Computed values

formula & case & theory & remark & adlayer formation energy per adsorbate at 3.5 nm⁻², from SiH$_{4}$(g), HCl(g) and H$_{2}$(g) [eV] \\
\hline
SiCl/Co(0001) & 0.85 nm² cell & RPBE//rev-vdW-DF2 & not checked against measurements; lies above a mixture of thinner and denser layers in rev-vdW-DF2 & -1.39 \\